First-principles data

[r2SCAN+rVV10] Nb(110)/NaF(001) (rock salt structure) (remark: this method failed a lab check: a work of adhesion's change between two substrates): reversible work per unit area to separate the interface into two free surfaces = 0.410 J/m2, work of adhesion W_ad (at most 2γ_metal) = 0.408 J/m2, equilibrium contact angle = 147 °
[r2SCAN+rVV10] R-3 MgPSe3(0001) on P63/mmc MoSe2(0001): work per unit area to separate the interface into two free surfaces = 0.270 J/m2, minimum interfacial distance = 3.63 angstrom, interface dipole (ID) = -0.0338 eV
[r2SCAN+rVV10] MgAl2O4(110) [Fd-3m] with an InGaAs2(112) [P-4m2] [zincblende (110)] overlayer: work per unit area to separate the interface into two free surfaces = 1.12 J/m2, minimum interfacial distance = 1.94 angstrom, interface dipole (ID) = 1.00 eV
[r2SCAN+rVV10] P-31m SrSb2O6(10-11) on Fm-3m BaF2(110): work per unit area to separate the interface into two free surfaces = 0.615 J/m2, minimum interfacial distance = 2.00 angstrom, interface dipole (ID) = 1.95 eV
[r2SCAN+rVV10] In6S7(101) [P21/m] with an InS(100) [Pnnm] overlayer, fit 2: work per unit area to separate the interface into two free surfaces = 0.551 J/m2, minimum interfacial distance = 2.48 angstrom, interface dipole (ID) = 0.625 eV
[r2SCAN+rVV10] Fm-3m Ag(111) on Pc Ag2ZnSiS4(010) (remark: this method failed a lab check: work of separation): work per unit area to separate the interface into two free surfaces = 0.870 J/m2
[r2SCAN+rVV10] P6/mmm VB2(10-11) on P63/mmc WS2(0001) (remark: this method failed a lab check: work of separation): work per unit area to separate the interface into two free surfaces = 0.544 J/m2
[r2SCAN+rVV10] ZrGe2(010) [Cmcm] with an Y4C5(100) [Pbam] overlayer: work per unit area to separate the interface into two free surfaces = 1.97 J/m2, minimum interfacial distance = 2.62 angstrom, work function of Y4C5 minus that of ZrGe2 = -0.242 eV
[r2SCAN+rVV10] Pnma Ca2SiO4(010) on P42/nmc ZrO2(100): work per unit area to separate the interface into two free surfaces = 1.63 J/m2, minimum interfacial distance = 2.05 angstrom, interface dipole (ID) = -1.30 eV
[r2SCAN+rVV10] Ag2BaS2(10-11) [P-3m1] with a BaO2(110) [I4/mmm] overlayer: work per unit area to separate the interface into two free surfaces = 0.859 J/m2, minimum interfacial distance = 2.77 angstrom, interface dipole (ID) = -1.53 eV
[r2SCAN+rVV10] NdRhO3(100) [Pnma] with a Pd(110) [Fm-3m] overlayer (remark: this method failed a lab check: work of separation): work per unit area to separate the interface into two free surfaces = 2.35 J/m2
[r2SCAN+rVV10] AlNbO4(001) [C2/m] with a Pt2Si(101) [I4/mmm] overlayer, fit 2 (remark: this method failed a lab check: work of separation): work per unit area to separate the interface into two free surfaces = 0.612 J/m2
[r2SCAN+rVV10] R-3m PtCoO2(0001) on Pnma NiSi(111): work per unit area to separate the interface into two free surfaces = 5.70 J/m2, minimum interfacial distance = 2.23 angstrom, work function of PtCoO2 minus that of NiSi = 0.388 eV
[r2SCAN+rVV10] Rh(111) [Fm-3m] with a Sn(110) [I41/amd] overlayer: work per unit area to separate the interface into two free surfaces = 3.18 J/m2, minimum interfacial distance = 2.56 angstrom, work function of Sn minus that of Rh = -0.725 eV
[r2SCAN+rVV10] Sb2Se3(100) [Pnma] with a KDyS2(10-14) [R-3m] overlayer, fit 2: work per unit area to separate the interface into two free surfaces = 0.284 J/m2, minimum interfacial distance = 3.03 angstrom, interface dipole (ID) = -0.138 eV
[r2SCAN+rVV10] Pt2B(0001) [P63/mmc] with an Al(111) [Fm-3m] overlayer: work per unit area to separate the interface into two free surfaces = 3.87 J/m2, minimum interfacial distance = 2.45 angstrom, work function of Al minus that of Pt2B = -1.30 eV
[r2SCAN+rVV10] Te2SO7(010) [Pmn21] with an Au(110) [Fm-3m] overlayer, fit 2 (remark: this method failed a lab check: work of separation): work per unit area to separate the interface into two free surfaces = 0.187 J/m2
[r2SCAN+rVV10] Sb2Te3(0001) [R-3m] with a CaMoO4(112) [I41/a] overlayer, fit 2: work per unit area to separate the interface into two free surfaces = 0.285 J/m2, minimum interfacial distance = 2.93 angstrom, interface dipole (ID) = 0.146 eV
[r2SCAN+rVV10] W(100) [Im-3m] with a PtSe2(0001) [P-3m1] overlayer: work per unit area to separate the interface into two free surfaces = 2.66 J/m2, minimum interfacial distance = 2.54 angstrom, work function of PtSe2 minus that of W = 0.498 eV
[r2SCAN+rVV10] Fm-3m Al(100) on I4/mmm HfH2(101), fit 2: work per unit area to separate the interface into two free surfaces = 2.23 J/m2, minimum interfacial distance = 2.17 angstrom, work function of Al minus that of HfH2 = 0.540 eV
[r2SCAN+rVV10] LiAlSi(100) [F-43m] with a BaO(100) [Fm-3m] overlayer: work per unit area to separate the interface into two free surfaces = 1.36 J/m2, minimum interfacial distance = 1.81 angstrom, interface dipole (ID) = -2.89 eV
[r2SCAN+rVV10] TiS2(0001) [P-3m1] with a GeO2(100) [P42/mnm] overlayer: work per unit area to separate the interface into two free surfaces = 0.295 J/m2, minimum interfacial distance = 3.09 angstrom, interface dipole (ID) = 0.242 eV
[r2SCAN+rVV10] P63/mmc Tc(0001) on P21/c La2SiO5(010) (remark: this method failed a lab check: work of separation): work per unit area to separate the interface into two free surfaces = 1.12 J/m2
[r2SCAN+rVV10] AlP(110) [F-43m] with a CoAsS(010) [Pca21] overlayer, fit 2: work per unit area to separate the interface into two free surfaces = 0.913 J/m2, minimum interfacial distance = 2.15 angstrom, interface dipole (ID) = 0.0920 eV
[r2SCAN+rVV10] Fm-3m K2Te(110) on Ama2 Sr2SnS4(010): work per unit area to separate the interface into two free surfaces = 0.552 J/m2, minimum interfacial distance = 3.06 angstrom, interface dipole (ID) = -0.272 eV
[r2SCAN+rVV10] Ti(0001)/Sr-terminated SrHfO3(101) (orthorhombic perovskite structure) (remark: this method failed a lab check: a work of adhesion's change between two substrates): reversible work per unit area to separate the interface into two free surfaces = 1.63 J/m2, work of adhesion W_ad (at most 2γ_metal) = 1.63 J/m2, equilibrium contact angle = 109 °
[r2SCAN+rVV10] Ba2ZrO4(001) [I4/mmm] with an AlInP2(100) [P-4m2] [zincblende (110)] overlayer: work per unit area to separate the interface into two free surfaces = 0.808 J/m2, minimum interfacial distance = 1.73 angstrom, interface dipole (ID) = 2.64 eV
[r2SCAN+rVV10] YPtSb(100) [F-43m] with a ZnSb2O6(100) [P42/mnm] overlayer: work per unit area to separate the interface into two free surfaces = 2.00 J/m2, minimum interfacial distance = 2.11 angstrom, interface dipole (ID) = 2.59 eV
[r2SCAN+rVV10] BeSiN2(010) [Pna21] with a Ti(0001) [P63/mmc] overlayer, fit 4 (remark: this method failed a lab check: work of separation): work per unit area to separate the interface into two free surfaces = 3.42 J/m2
[r2SCAN+rVV10] Gd3Ga5O12(110) [Ia-3d] with a CdSe(110) [F-43m] overlayer: work per unit area to separate the interface into two free surfaces = 1.27 J/m2, minimum interfacial distance = 2.18 angstrom, interface dipole (ID) = 1.62 eV
[r2SCAN+rVV10] BiVO4(110) [C2/c] with a CrSBr(001) [Pmmn] overlayer: work per unit area to separate the interface into two free surfaces = 0.236 J/m2, minimum interfacial distance = 2.91 angstrom, interface dipole (ID) = 0.0449 eV
[r2SCAN+rVV10] CuBSe2(101) [I-42d] with a ZnF2(100) [P42/mnm] overlayer: work per unit area to separate the interface into two free surfaces = 0.434 J/m2, minimum interfacial distance = 2.04 angstrom, interface dipole (ID) = 0.800 eV